Q: What does PET-OMat-S (machine-learned potential) give for rhombohedral Hf₃Nb₂N₅ (R3̄m, rhombohedral) (under uniaxial strain of -1% in the [11̄00] direction)?
A: The strain energy per atom is 0.843 meV atom⁻¹ and the uniaxial stress (tension positive) is -2.487 GPa.

Task: estimate the DFT-PBEsol result for rhombohedral TaMo (R3̄m, rhombohedral) ((0001)-plane biaxial strain: +1.5%) (remark: doubtful).
Answer: strain energy per atom 7.243 meV atom⁻¹

Q: What does PW91 give for tetragonal cadmium diarsenide (CdAs₂) (I4₁22, tetragonal) ((001)-plane biaxial strain: +2%)?
A: The strain energy per atom is 3.474 meV atom⁻¹ and the average in-plane stress (tensile positive) is 1.042 GPa.

Task: estimate the DFT-PBE result for zinc blende SiGe (F4̄3m, cubic) (shear strain of +5.4% between the [110] and [001] directions).
Answer: strain energy per atom 13.44 meV atom⁻¹ and τ 3.600 GPa

Task: estimate the DFT-PBEsol result for monoclinic Cu₂BiS₃ (P2₁/c, monoclinic) (under uniaxial strain of -0.75% in the [100] direction).
Answer: strain energy per atom 0.174 meV atom⁻¹ and uniaxial stress (tension positive) -0.285 GPa

Task: estimate the DFT-PBEsol result for 2H-copper aluminum oxide (P6₃/mmc, hexagonal) ((0001)-plane biaxial strain: +2.4%).
Answer: strain energy per atom 11.10 meV atom⁻¹ and average in-plane stress (tensile positive) 7.462 GPa

Q: What does DFT-PBEsol give for rhombohedral NiFe (R3̄m, rhombohedral) ((0001)-plane biaxial strain: +1%) (remark: doubtful)?
A: The strain energy per atom is 2.666 meV atom⁻¹.

Task: estimate the DFT-PBE result for orthorhombic W₂MoO₉ (Cmmm, orthorhombic) (shear strain of +0.75% between the [100] and [010] directions).
Answer: strain energy per atom 0.655 meV atom⁻¹ and τ 1.996 GPa

Q: What does rev-vdW-DF2 give for HfSnSe2Te2 (Pm) (+2.4% biaxial strain in the (100) plane, other dimensions held)?
A: The strain energy per atom is 9.429 meV atom⁻¹ and the average in-plane stress (tensile positive) is 2.052 GPa.

Q: What does PET-MAD-S 1.6 (machine-learned potential) give for tetragonal WNbCo₆ (P4/mmm, tetragonal) ((001)-plane biaxial strain: +1.2%)?
A: The strain energy per atom is 4.179 meV atom⁻¹ and the average in-plane stress (tensile positive) is 4.780 GPa.

Q: What does DFT-PBEsol give for trigonal CdZn₅S₆ (P3m1, trigonal) ((0001)-plane biaxial strain: +1.5%)?
A: The strain energy per atom is 3.617 meV atom⁻¹ and the average in-plane stress (tensile positive) is 2.019 GPa.

Task: estimate the PET-OMat-S (machine-learned potential) result for rhombohedral Sn₂SeTe (R3̄m, rhombohedral) (under uniaxial strain of +1.5% in the [11̄00] direction).
Answer: strain energy per atom 0.727 meV atom⁻¹ and uniaxial stress (tension positive) 0.520 GPa